Computed values

formula  space group  method  result  experiment
rhombohedral KCeBO6Te  R3, no. 146  r2SCAN+rVV10  density 4.40 g/cm³; energy above competing phases 113 meV/atom; cohesive energy 5.50 eV/atom  -
orthorhombic Li2SiF6  Immm, no. 71  r2SCAN+rVV10  density 2.24 g/cm³; energy above competing phases 52 meV/atom; cohesive energy 4.86 eV/atom  Li2SiF6 (hexagonal, P321): density = 2.8 g/cm³
tetragonal LiSb2Te  P4/mmm, no. 123  r2SCAN+rVV10  density 6.09 g/cm³; energy above competing phases 326 meV/atom; cohesive energy 2.57 eV/atom; states at Fermi level 0.41 per eV per atom  -
trigonal GaCu2Sr2  P-3m1, no. 164  DFT (r2SCAN)  density 4.42 g/cm³; energy above competing phases 14 meV/atom; cohesive energy 3.07 eV/atom; states at Fermi level 0.53 per eV per atom  -
monoclinic TiZnNa2O4  P2/c, no. 13  DFT (r2SCAN)  density 4.36 g/cm³; energy above competing phases 32 meV/atom; cohesive energy 4.83 eV/atom  -
zinc-blende InP  -  DFT (r2SCAN)  density 4.70 g/cm³; energy above competing phases -279 meV/atom; cohesive energy 3.27 eV/atom  density = 4.78 g/cm³ (zincblende), cohesive energy = 158.6 kcal/mol
orthorhombic BeSiF6  Imm2, no. 44  DFT (r2SCAN)  density 2.77 g/cm³  -
tetragonal Ni2LaGeP  I4mm, no. 107  r2SCAN+rVV10  density 7.40 g/cm³; energy above competing phases 32 meV/atom; cohesive energy 5.24 eV/atom; states at Fermi level 0.48 per eV per atom  -
rhombohedral BaSeO3  R3m, no. 160  DFT (r2SCAN)  density 5.23 g/cm³; energy above competing phases 84 meV/atom; cohesive energy 4.60 eV/atom  -
orthorhombic RuSe2  Pnnm, no. 58  r2SCAN+rVV10  density 7.87 g/cm³; energy above competing phases 21 meV/atom; cohesive energy 4.56 eV/atom  RuSe2 (Pa-3): cohesive energy = 4.59 eV per atom (heats of formation); RuSe2 (pyrite, Pa-3): density = 8.25 g/cm³
K12Ti2SiS12  P-421c  DFT (LDA)  density 2.22 g/cm³  -
tetragonal Sc2PbBaO5  P4mm, no. 99  DFT (r2SCAN)  density 6.28 g/cm³; energy above competing phases 130 meV/atom; cohesive energy 5.97 eV/atom  -